DFT results

[r²SCAN] hafnium nitride (HfN) in Fm-3m, Sb_Hf (remark: not checked against measurements): defect formation energy of dissolved Sb, chemical potentials fixed by bulk Sb and bulk Hf = 7.69 eV